Computed values

a-InGaZnO<sub>4</sub> with interstitial H, Δμ = 0 relative to ½H<sub>2</sub>, E<sub>F</sub> = CBM, sample 5 with 168 atoms | HISS (remark: a learned potential made the glass; not checked against measurements; includes a lasting rearrangement of the glass) | formation energy at the most stable site (charge -1, as a hydroxyl beside two trapped electrons): -0.85 eV
reaction C2H4* → CH2CH* + H* on Si-terminated ZrSi2(021) (axes c < a < b) | RPBE//rev-vdW-DF2 (remark: not checked against measurements) | reaction energy (each species adsorbed separately): -0.27 eV
the gas-phase dissociation Zr(OtBu)3⁻ → Zr(OtBu)2 + OtBu⁻ | ωB97M-V//ωB97X-D3(BJ) (remark: not checked against measurements; spin-contaminated) | dissociation energy at 0 K: 3.78 eV
ZrN [Fm-3m], random substitution of nitrogen by chlorine, c = 2.9/100 per lattice site, or 6% relative to N sites only | r²SCAN on PBEsol geometries | rough share of the projected density of states at the Fermi level (on Zr): 83 % | rough share of the projected density of states at the Fermi level (on N): 16 % | rough share of the projected density of states at the Fermi level (on Cl): 1 %
initially bare Pt(111), after adsorbing 11.2 Br per nm², 0.80 nm² cell | RPBE//r²SCAN+rVV10 (remark: a rebuilt layer, which a real surface needn't reach; r2SCAN+rVV10 missed its lab check on level shifts; r2SCAN+rVV10's magnetism here may be an artefact) | work function: 6.22 eV | change in work function from the unmodified surface: 0.72 eV
self-trapped hole center in the peroxide configuration (q = +2) in amorphous In-Ga-Zn oxide (2:1:1 cation ratio), on atoms within a few Å of an O site at the top of the valence band, originally bonded to Zn at 1.98 Å, In at 2.15 Å, In at 2.17 Å, In at 2.32 Å, Fermi level at the conduction band minimum, against the perfect film | DD-PBE0 (remark: a learned potential made the glass; not checked against measurements, and a related check on crystals missed; one site in one model) | formation energy (charge +2): 2.96 eV
gas-phase EI fragmentation of Rh(allyl) giving Rh⁺ + allyl• + 2e⁻ | r²SCAN-D4//ωB97X-D3(BJ) (remark: not checked against measurements; an atom's spin-orbit lowering may be too small) | thermochemical threshold energy at 0 K: 10.70 eV
B2 ScPd, r2SCAN-relaxed structure | LAK + Boltzmann transport with a constant mean free path (remark: the same calculation in r2SCAN missed its lab check) | ordinary weak-field Hall coefficient at 295 K (negative if electron-like): -0.400 ×10⁻¹⁰ m³/C
reaction 3 MoCl4(g) + SiCl4(g) + 8 H2(g) → Mo3Si(s) + 16 HCl(g) | ωB97M-V with measured sublimation enthalpies and rev-vdW-DF2's formation energy of the solid (remark: this method missed its lab check) | reaction enthalpy at 298 K: 0.05 eV
Lu-Ta co-doped m-ZrO<sub>2</sub> (P21/c), 3.12 cat% Lu and 3.12 cat% Ta, stress-free, Zr<sub>30</sub>LuTaO<sub>64</sub> SQS supercell, one configuration | r²SCAN+rVV10 | mean Born effective charge of Lu: 3.89 e | mean Born effective charge of Zr: 5.31 e | mean Born effective charge of Ta: 6.29 e | mean Born effective charge of O: -2.65 e
Ir(111) surface with a 1/4 ML (2×2) oxygen overlayer in fcc hollow sites, Cl atom (in Cl4Ta; bonded to Ta, and to Ir of the surface; Cl-Ta 2.79 Å, Cl-surface Ir 2.37 Å) of reacted TaCl5 (split into Cl4Ta (on Ir and O) and Cl (on Ir)), 0.98 nm⁻² coverage | RPBE ΔSCF on r²SCAN+rVV10 geometries (remark: not checked against measurements; other products may be lower) | core-level Cl 2p3/2 binding-energy shift (relative to Cl bonded to Ta in gaseous TaCl5, the mean over its unlike such atoms, after adding the adsorbate-free surface's work function): -2.72 eV
reaction 3 IrF6(g) + 11/2 SiH2Cl2(g) → Ir3Si(s) + 9/2 SiF4(g) + 11 HCl(g) | CCSD(T) with measured sublimation enthalpies and rev-vdW-DF2's formation energy of the solid | reaction enthalpy at 298 K: -41.46 eV
HfZrO4 [P21], Mg on Zr's site, an ordered alloy | DD-RSH-CAM (remark: a further charge may be stable) | highest stable charge: 0.00 e | lowest stable charge: -2 e
Si<sub>3</sub>N<sub>4</sub>(0001) (β phase, NH<sub>2</sub>: 6.0 nm⁻², NH: 6.0 nm⁻²), C atom (in C5HF6O2, which has no bond to the surface; bonded to O and 2 C; one of 2 alike) of reacted hexafluoroacetylacetone (enol) (split into C5HF6O2 (with no bond to the surface) and H (on N)), 0.67 nm⁻² coverage | r²SCAN ΔSCF on r²SCAN+rVV10 geometries (remark: not checked against measurements; other products may be lower) | initial-state part of the C 1s shift (relative to C bonded to O and 2 C in gaseous Hhfac, 1.23, 1.43 and 1.54 Å from its heavy neighbours): -2.39 eV
the reaction MoN(CO)3* → Mo(CO)3* + N* on Mo/N-terminated β-Mo2N(001) | optB88-vdW//rev-vdW-DF2 (remark: this method puts whole depositions too far uphill) | reaction energy (each species adsorbed separately): -0.17 eV
V_O with added N near the a-SiO<sub>2</sub>/a-InGaZnO<sub>4</sub> interface (model 2), distance from interface 2 into the amorphous InGaZnO<sub>4</sub>: 0.5 Å | HSE06 hybrid DFT (remark: one site in one model; a metastable level; this method missed its lab check) | transition level above valence band of amorphous InGaZnO4 (+1/0): 1.61 eV | transition level above valence band of amorphous InGaZnO4 (0/-1): 1.43 eV